First-principles data

Formula, Space group, System, Functional, Result
GeBi2Te4, R-3m, "Cd_Bi defect, 1 in 8", rVV10, substitution energy 0.33 eV
Co2B, I4/mcm, "vanadium atom occupying a cobalt lattice site, 25% V", WC, density of states within about 0.4 eV of the Fermi level 0.970 states/eV per atom; spin polarisation near the Fermi level -14.48 %; net spin moment of the cell 2.439 μB; largest spin moment on one atom 0.885 μB